formula, symmetry, method, enthalpy of mixing ΔH_mix from the C2 end members GeSi3O8 and SnSi3O8 [meV per atom]
ordered Sn0.125Ge0.125Si0.75O2, "C2, no. 5", PBEsol, 0.614